DFT results

Compound & Space group & Case & Method & Remark & Result \\
\hline
reduced-density amorphous InGaZnO$_4$ (ρ = 5.53 g cm⁻³) & - & Ga atom (bonded to 4 O; 2.82 Å from the defect) at an O vacancy holding one H (charge -1; as H on metal; the missing O was bonded to 1 In, 1 Ga and 1 Zn; nearest metals Zn at 1.8 Å, In at 2.4 Å, Ga at 2.8 Å, In at 2.9 Å and Zn at 3.0 Å) & r²SCAN & not checked against measurements; a learned potential made the glass; metals trap two of the electrons, and in HSE06 such forms are almost never as stable as charge +1; includes a lasting rearrangement of the glass; without the cell's charged background, about 0.2 eV higher per unit of positive charge; with the core hole its sign may differ & initial-state Ga 1s binding-energy shift (relative to its element's mean in the defect-free film) 0.44 eV; initial-state Ga 1s binding-energy shift (relative to the same atom without the defect) 0.40 eV \\
P–Ta pair (neutral atoms, isolated) & - & zero of energy at infinitely separated atoms, lowest electronic state obtained & scalar-relativistic Hartree-Fock & not checked against measurements & interaction energy (0.6 Å apart) 839.8 eV; interaction energy (0.7 Å apart) 496.1 eV; interaction energy (0.8 Å apart) 310.1 eV \\
Cl at the coincidence-site interface formed by Mo(110) and wurtzite-type AlN(000$\bar{1}$) with N termination & - & A = 0.84 nm² per solute, coincidence lattice of 6:5 surface meshes, azimuthal rotation 19.5°, AlN strained by 1.4% and -0.6% & r²SCAN & this method missed its lab check; an idealized interface, with no sites tried inside the AlN & Rice-Wang change in the work of separation per solute atom (negative if embrittling) (solute on the Mo fracture surface) -3.42 eV; change in the work of separation per area (solute on the Mo fracture surface) -0.65 J/m² \\
zinc-blende GeSi & F$\bar{4}$3m & cadmium replacing silicon, ordered-alloy cell, N↑ − N↓ equivalent to 1 μB with defect charge -1 and 0 μB with defect charge -2 & r²SCAN & less sure for a partly filled level; such energies were too low in their lab check & vertical emission energy if radiative (electron capture at charge -1) 0.30 eV; vertical photoionization energy (electron release from charge -2) 0.39 eV; vertical emission energy if radiative (hole capture at charge -2) 0.38 eV; vertical photoionization energy (hole release from charge -1) 0.47 eV \\